Computed values

[HSE06] Mg2HgZn5Se8 (space group P3m1): computed E_gap = 1.51 eV
[vdW-DF3-opt1] CdZn2Ga (space group P4/mmm), on the lattice of AuZn2Ga (remark: doubtful): average band velocity magnitude at E_F = 12.47 10⁵ m/s
[PET-OMAD-S (machine-learned potential)] Ta2TiVSi4 (space group Pmm2) (remark: without LO-TO splitting): maximum zone-center phonon frequency (no LO-TO splitting) = 430 cm-1
[PBEsol+U] SrVF6 (space group R-3m), (11-20) biaxial strain, ε_∥ = +2%, ε_⊥ = 0: highest spin magnetic moment among all atomic sites = 0.973 μ_B